First-principles data

With r²SCAN, we obtain for Cu2GeMgO4 in C2/c a calculated density of 5.51 g/cm3, a decomposition energy ΔEd (compound minus competing phases) of 11 meV atom⁻¹ and an energy of cohesion of 4.74 eV atom⁻¹. Calculations on Eu3Na2 in C2/m with r2SCAN+rVV10 yield a calculated density of 4.12 g/cm3, an energy of cohesion of 1.85 eV atom⁻¹ and a total density of states (TDOS) at EF of 0.809 per eV per atom. With r2SCAN+rVV10, we obtain for rutile germanium dioxide in P4_2/mnm a calculated density of 6.26 g/cm3, a decomposition energy ΔEd (compound minus competing phases) of -525 meV atom⁻¹ and an energy of cohesion of 5.16 eV atom⁻¹. In experiments on GeO2 (P42/mnm), the density is 6.239 g/cm³ (α, tetragonal, 293 K) and the cohesive energy is 4.9919 eV per atom (tetragonal, 0 K). Calculations on Ga2Nb in Pnma with r²SCAN yield a calculated density of 8.01 g/cm3, a decomposition energy ΔEd (compound minus competing phases) of 0 meV atom⁻¹, an energy of cohesion of 4.41 eV atom⁻¹ and a total density of states (TDOS) at EF of 0.33 per eV per atom.